Re(0001)–LiYF4(112) interface by r2SCAN+rVV10 with HSE06 band edges -> barrier height Φ_Bn 4.09 eV
ZrH2(101) on a SrMg2Bi2(10-11) substrate by r2SCAN+rVV10 with HSE06 band edges (remark: this method failed a lab check: a barrier's change between two metals on one substrate) -> barrier height Φ_Bn 0.364 eV
MgAu(110) on a NdRhO3(001) substrate by r2SCAN+rVV10 with HSE06 band edges (remark: this method failed a lab check: a barrier's change between two metals on one substrate; 4f levels left out) -> barrier height Φ_Bn 0.912 eV, barrier height Φ_Bp 1.35 eV
NiAs(10-10) on an Y2O3(110) substrate by r2SCAN+rVV10 with HSE06 band edges (remark: this method failed a lab check: a barrier's change between two metals on one substrate) -> barrier height Φ_Bn 2.53 eV, barrier height Φ_Bp 3.14 eV
Ni(001)–ZnWO4(010) interface by r2SCAN+rVV10 with HSE06 band edges -> barrier height Φ_Bn 0.579 eV
SmRh(111) on a SrCaGe(001) substrate by r2SCAN+rVV10 with HSE06 band edges (remark: this method failed a lab check: a barrier's change between two metals on one substrate; 4f levels left out) -> barrier height Φ_Bn 0.475 eV, barrier height Φ_Bp 0.382 eV
Li contact on Cd2SeTe(001) by r2SCAN with HSE06 band edges (remark: this method failed a lab check: a barrier's change between two contacts on one III–V crystal; this method failed a lab check: a barrier's change between two nitrides or other such compounds on Si or Ge) -> barrier height Φ_Bn -0.645 eV, barrier height Φ_Bp 1.74 eV
R32 Ni3Se2(10-11) on P63/mmc BaNiO3(11-20) by r2SCAN+rVV10 with HSE06 band edges (remark: this method failed a lab check: a barrier's change between two metals on one substrate) -> barrier height Φ_Bn 0.430 eV, barrier height Φ_Bp 2.77 eV
PtCoO2(01-12) on a Ba3P4(110) substrate by r2SCAN+rVV10 with HSE06 band edges (remark: this method failed a lab check: a barrier's change between two metals on one substrate) -> barrier height Φ_Bn 0.724 eV, barrier height Φ_Bp 0.346 eV
Pt(100) on a KTaO3(100) substrate by r2SCAN+rVV10 with HSE06 band edges (remark: this method failed a lab check: a barrier's change between two metals on one substrate) -> barrier height Φ_Bn 0.317 eV, barrier height Φ_Bp 3.11 eV
ML SnS2 contacted by Y(0001) by r2SCAN+rVV10 with HSE06 band edges (remark: the sheet didn't stay whole; this method failed a lab check: a barrier's change between two contacts, against spectra) -> barrier height Φ_Bn 1.39 eV, barrier height Φ_Bp 1.08 eV
PdAs2(100) on a PtGeSe(010) substrate by r2SCAN+rVV10 with HSE06 band edges (remark: this method failed a lab check: a barrier's change between two metals on one substrate) -> barrier height Φ_Bn 0.549 eV, barrier height Φ_Bp 0.348 eV
CuZn(110)–tetragonal zirconia-structured HfO2(101) interface by r2SCAN+rVV10 with HSE06 band edges -> barrier height Φ_Bn 2.29 eV
Ag contact on ZnTe(001) by r2SCAN with HSE06 band edges (remark: this method failed a lab check: a barrier's change between two contacts on one III–V crystal; this method failed a lab check: a barrier's change between two nitrides or other such compounds on Si or Ge) -> barrier height Φ_Bn 1.27 eV, barrier height Φ_Bp 0.692 eV
Mg(0001) on a Li2AgSb(110) substrate by r2SCAN+rVV10 with HSE06 band edges (remark: this method failed a lab check: a barrier's change between two metals on one substrate) -> barrier height Φ_Bn 0.710 eV, barrier height Φ_Bp -0.0452 eV
Fm-3m Al(100) on C2/c Ta2O5(100), fit 2 by r2SCAN+rVV10 with HSE06 band edges (remark: this method failed a lab check: a barrier's change between two metals on one substrate) -> barrier height Φ_Bn 0.340 eV, barrier height Φ_Bp 4.35 eV